When triclinic Al5Ga2SiP2Sb6 in P1, #1 (far pair) is calculated with BEEF-vdW, the computed energy gap between occupied and unoccupied states is 0.000 eV.

When the Sn_Au (q = 0) defect in cubic SnAu4Sr in F-43m, #216 (24-atom cell) is calculated with vdW-DF3-opt1, the computed energy gap between occupied and unoccupied states is 0.000 eV.

We ran DFT-LDA on the Ta_Ba defect in SrSi2-type barium disilicide (12.5% Ta) and found that its computed energy gap between occupied and unoccupied states is 0.000 eV.

We ran DD-RSH-CAM on the V_Cl (q = 0) defect in tetragonal PbCs2Cl2At2 in I4/mmm, #139 (35-atom cell) and found that its computed energy gap between occupied and unoccupied states is 1.756 eV, its M_tot per cell is 1 μB and its maximum local spin moment is 0.141 μB.

We ran DFT-LDA on the Bi_S defect in tetragonal GeS2 (germanium(IV) sulfide) in P4_2/nmc, #137 (1 in 16) and found that its computed energy gap between occupied and unoccupied states is 0.000 eV.

When the As_Te defect (site 4 of 5) in triclinic ZnHg5SeTe5 in P1, #1 (1 in 15) is calculated with HSE, the computed energy gap between occupied and unoccupied states is 0.000 eV.

When a neutral Ga vacancy (site 1 of 3) in In5Ga3As8 in Pm (32-atom cell) is calculated with r²SCAN, the computed energy gap between occupied and unoccupied states is 0.000 eV.

When the Au_Na (q = 0) defect (6-fold site) in hexagonal Sn3AuNa2 in P6_3/mmc, #194 (24-atom cell) is calculated with CAM-B3LYP, the computed energy gap between occupied and unoccupied states is 0.141 eV.

When the P_Se defect in chalcopyrite AGSe (1 in 16) is calculated with DFT-LDA (remark: doubtful: the moment doesn't fit the electron count, so bands are partly filled on this k-mesh), the computed energy gap between occupied and unoccupied states is 0.000 eV.

When orthorhombic Si4CGe3 in Pmm2, #25 is calculated with HSE, the computed energy gap between occupied and unoccupied states is 0.000 eV.

When the V_As (q = 0) defect (site 1 of 6) in triclinic ordered In0.125Ga0.875P0.25As0.75 in P1, #1 (32-atom cell) is calculated with DFT-LDA, the computed energy gap between occupied and unoccupied states is 0.000 eV.

We ran GW (G0W0 from r2SCAN) on the V_Ga (q = 0) defect (site 2 of 2) in orthorhombic ordered In0.2Ga0.8N in Imm2, #44 (30-atom cell) and found that its computed energy gap between occupied and unoccupied states is 0.747 eV.

When triclinic SnZnCu2SSe3 in P1, #1 is calculated with HSE12, the computed energy gap between occupied and unoccupied states is 1.316 eV.

When the In_Sb (q = 0) defect (site 1 of 2) in triclinic ordered InP0.5Sb0.5 in P1, #1 (32-atom cell) is calculated with GGA-PBEsol, the computed energy gap between occupied and unoccupied states is 0.000 eV.

We ran HSE on the B_Se defect (3-fold site) in rhombohedral Mo3Se4 in R-3, #148 (1 in 16) and found that its computed energy gap between occupied and unoccupied states is 0.000 eV.

We ran HSE on monoclinic GaIn6NAs6 in Cm, #8 and found that its computed energy gap between occupied and unoccupied states is 0.051 eV.